Simulation summary

At the r²SCAN level, Ta2W2Ti [I4mm] shows a ρλ along the c-axis of 10.47 10⁻¹⁶ Ω m².